First-principles data

| Compound | Space group | Functional | Formation energy per atom [eV/atom] |
|---|---|---|---|
| NiHf$_7$Ge$_{16}$O$_{48}$ | P2, #3 | DFT-r2SCAN | -2.3 |
| CdIn2SnN4 | Pc | r2SCAN+rVV10 | 0.0 |
| Pd$_2$Se | I4/mmm, #139 | DFT-r2SCAN | 0.0 |
| GdAgHg$_6$Cd$_4$Te$_4$Se$_8$ | P1, #1 | r2SCAN+rVV10 | -0.5 |